Calculated properties

Si(100)(2×1) saturated with one NH2/H pair per dimer (all NH2 on one side of the row), reaction [C4H9S]* + MoO2Cl2 → Cl* + [C4H9S]MoO2Cl at a full inhibitor layer of butanethiol (bound by BuSH + NH2* → C4H9S* + NH3; 3.4 per nm²), less one molecule per cell,, 1.18 nm² cell, gas at 10 Pa
functional: transition-state theory on HSE06-D3(BJ)//r²SCAN+rVV10
remark: not checked against measurements; with estimated vibrations
log10 k_fwd (k_fwd in s⁻¹, adsorbed reactant) at 400 °C: 0.7

wurtzite-structure (B4) CoO(0001) with 5.7 bridging OH per nm², standing in for the native oxide of cobalt, reaction O-H* + Ru(PhEt)(Et-chd) → O-Ru(PhEt)(Et-chd·H)* (Ru(PhEt)(Et-chd) = (1-ethyl-1,4-cyclohexadiene)(ethylbenzene)ruthenium), 1.40 nm² cell, gas at 10 Pa
functional: transition-state theory on HSE06-D3(BJ)//r²SCAN+rVV10
remark: r2SCAN+rVV10 missed its lab check on sticking probabilities; a lower path may exist; crowded by its periodic images; with estimated vibrations
log10 k_fwd (k_fwd in s⁻¹, adsorbed reactant) at 250 °C: -4.4

disordered RuO2 layer on Ru(0001), with 3.8 OH per nm² (a model of ruthenium's native oxide), reaction HfCp(OMe)3 → Hf(C5H5)(OMe)2* + OMe* (HfCp(OMe)3 = (cyclopentadienyl)trimethoxohafnium), 1.57 nm² cell, gas at 10 Pa
functional: transition-state theory on rev-vdW-DF2//r²SCAN+rVV10
remark: this method missed its lab check on sticking probabilities; includes a change of the surface's moments; includes a rearrangement of the surface; its electronic state is in doubt; one patch of a glass that a learned potential made; the saddle may be that of another motion; with estimated vibrations
log10 k_fwd (k_fwd in s⁻¹, adsorbed reactant) at 250 °C: -1.9

non-crystalline HfO2 with an areal fluorine density of 6.7 atoms nm⁻², reaction HfCl4 → HfCl4* (between the inhibitors) at a full inhibitor layer of aniline (bound by aniline → aniline*; 3.3 per nm²), less one molecule per cell,, 1.19 nm² cell, gas at 10 Pa
functional: transition-state theory on HSE06-D3(BJ)//r²SCAN+rVV10
remark: not checked against measurements; a lower path may exist; from a constrained structure, not a true saddle; one patch of a glass that a learned potential made; the slab has a lower form; the top may be a constrained point on the way into the layer; with estimated vibrations
log10 k_fwd (k_fwd in s⁻¹, adsorbed reactant) at 250 °C: 7.0

clean Mo(110), reaction ZnEt2 → ZnEt* + Et* (ZnEt2 = diethylzinc) at a full inhibitor layer of butanethiol (bound by BuSH → C4H9S* + ½ H2; 5.9 per nm²), less one molecule per cell,, 1.54 nm² cell, gas at 10 Pa
functional: transition-state theory on rev-vdW-DF2//r²SCAN+rVV10
remark: not checked against measurements; from a constrained structure, not a true saddle; the top may be a constrained point on the way into the layer; with estimated vibrations
log10 k_fwd (k_fwd in s⁻¹, adsorbed reactant) at 250 °C: 8.4

bare cubic-phase TaN(100) with a distortion, reaction HfCp(OMe)3 → C8H13HfO3* + H* (by C-H scission, with the H going to the surface's N; HfCp(OMe)3 = (cyclopentadienyl)trimethoxohafnium), 1.54 nm² cell, gas at 10 Pa
functional: transition-state theory on rev-vdW-DF2//r²SCAN+rVV10
remark: this method missed its lab check on sticking probabilities; its electronic state is in doubt; the ideal slab's distortion is peculiar to this cell
log10 k_fwd (k_fwd in s⁻¹, adsorbed reactant) at 250 °C: 1.9

clean Ru(0001), reaction Ru(acac)3 → Ru(acac)2* + acac* (Ru(acac)3 = tris(acetylacetonato)ruthenium) at a full inhibitor layer of butanethiol (bound by BuSH → C4H9S* + ½ H2; 5.7 per nm²), less one molecule per cell,, 1.57 nm² cell, gas at 10 Pa
functional: transition-state theory on optB88-vdW//r²SCAN+rVV10
remark: not checked against measurements; a structure isn't fully relaxed; a surface atom is drawn up, over an unknown barrier; from a constrained structure, not a true saddle; with estimated vibrations
log10 k_fwd (k_fwd in s⁻¹, adsorbed reactant) at 250 °C: -49.5

clean W(110), reaction Al(iBu)3 → Al(iBu)2* + iBu* (Al(iBu)3 = triisobutylaluminium) at a full inhibitor layer of (dimethylamino)trimethylsilane (bound by SiMe3(NMe2) → SiC5H14N* + ½ H2; 2.0 per nm²), 1.48 nm² cell, gas at 10 Pa
functional: transition-state theory on optB88-vdW//r²SCAN+rVV10
remark: not checked against measurements; from a constrained structure, not a true saddle; the inhibitors move aside, over an unknown barrier; with estimated vibrations
log10 k_fwd (k_fwd in s⁻¹, adsorbed reactant) at 250 °C: -4.7